DFT results

Within r2SCAN+rVV10, monoclinic K$_{4}$MnAs$_{2}$S$_{8}$ (P2/c) is found to have an average Bader volume per K atom of 21.4 Å³, an average Bader volume per Mn atom of 12.3 Å³, an average Bader volume per As atom of 14.2 Å³ and an average Bader volume per S atom of 33.2 Å³.

orthorhombic Ti$_{4}$Mo$_{3}$Ir (Pmmm) was studied in r²SCAN, where its electronic density of states N(E$_{F}$) with SO coupling equals 1.11 per eV per atom.

orthorhombic LaCu$_{3}$Al$_{2}$ (Cmcm) was studied in r²SCAN, where its ω$_{p}$ equals 3.51 eV, its Fermi velocity v$_{F}$ (rms) equals 4.36 ×10⁵ m/s, its ρ$_{0λ}$ product equals 18.6 ×10⁻¹⁶ Ω m², its ħω_p,min equals 3.38 eV, its Drude plasma energy (maximum over directions) equals 3.62 eV and its resistivity scaling figure of merit ρλ for the best axis equals 17.1 ×10⁻¹⁶ Ω m².

monoclinic Ba$_{2}$SiSe$_{2}$S$_{2}$ (P2$_{1}$/m) was studied in r2SCAN + spin-orbit coupling, where its r2SCAN+SOC band gap equals 3.16 eV.

Within r²SCAN, orthorhombic Mo$_{2}$CrB$_{2}$ (Immm) is found to have an interband ε$_{2}$ at 0.5 eV of 91, an interband ε$_{2}$ at 0.75 eV of 57, an interband ε$_{2}$ at 1 eV of 51, an interband ε$_{2}$ at 1.25 eV of 33, an interband ε$_{2}$ at 1.5 eV of 29 and an interband ε$_{2}$ at 2 eV of 23.

Within r²SCAN, tetragonal ordered W$_{0.5}$Mo$_{0.5}$Cr$_{7}$ (P4/mmm) is found to have a net magnetization of 0.0 μB per atom.

tetragonal La$_{3}$Mg$_{2}$In (P4/mmm) was studied in r²SCAN, where its volume equals 31 Å^3/atom.

Within r²SCAN, orthorhombic Mn$_{3}$Pd$_{3}$Pt$_{2}$ (Cmmm) is found to have an average net Bader charge per Mn atom of 0.94 e, an average net Bader charge per Pd atom of -0.38 e and an average net Bader charge per Pt atom of -0.85 e.

Within r²SCAN, orthorhombic TiCu$_{3}$Au$_{4}$ (Pmma) is found to have a R(450 nm) of 66 %, a R(550 nm) of 59 %, a R(633 nm) of 58 % and a R(650 nm) of 57 %.

Within r²SCAN, orthorhombic Y$_{3}$MgCu$_{2}$AgIn$_{2}$ (Amm2) is found to have an optical absorption per unit volume of a small spherical particle in water between 400 and 700 nm of 18 μm²/μm³ and an optical absorption per unit volume of a small spherical particle in water between 700 and 1350 nm of 6.2 μm²/μm³.

Within r2SCAN+rVV10, rhombohedral RaAsH (R3m) is found to have an average net Bader charge per Ra atom of 1.42 e, an average net Bader charge per As atom of -1.05 e and an average net Bader charge per H atom of -0.37 e.

orthorhombic Mn$_{2}$PdAu$_{5}$ (Pbam) was studied in r²SCAN, where its electronic density of states N(E$_{F}$) with SO coupling equals 0.42 per eV per atom.

trigonal BaSiTeO$_{6}$ (P312) was studied in r²SCAN, where its ratio of bulk modulus to shear modulus equals 2.07, its longitudinal acoustic velocity equals 6.10 km s⁻¹, its v$_{t}$ equals 3.31 km s⁻¹, its Debye sound velocity v$_{D}$ equals 3.69 km s⁻¹, its Debye characteristic temperature equals 456 K and its κ$_{L}$,min equals 1.2 W/m-K.

Within r²SCAN, triclinic Bi$_{7}$O$_{4}$(PO$_{4}$)$_{4}$ (P-1) is found to have a stiffness coefficient c$_{24}$ of -12.3 GPa, a stiffness coefficient c$_{25}$ of 5.8 GPa, a stiffness coefficient c$_{26}$ of -2.1 GPa, a stiffness coefficient c$_{34}$ of -6.4 GPa, a stiffness coefficient c$_{35}$ of 2.0 GPa and a stiffness coefficient c$_{36}$ of 2.1 GPa.

Within r2SCAN+U, monoclinic Y$_{2}$NiPtO$_{6}$ (P2$_{1}$/c) is found to have an enthalpy of formation of -2.5 eV per atom.

monoclinic Pd$_{3}$InSb$_{2}$ (P2$_{1}$/m) was studied in r²SCAN, where its ω$_{p}$ equals 4.41 eV, its Fermi velocity v$_{F}$ (rms) equals 6.79 ×10⁵ m/s, its ρ$_{0λ}$ product equals 18.2 ×10⁻¹⁶ Ω m², its ħω_p,min equals 3.44 eV, its Drude plasma energy (maximum over directions) equals 4.93 eV and its resistivity scaling figure of merit ρλ for the best axis equals 14.5 ×10⁻¹⁶ Ω m².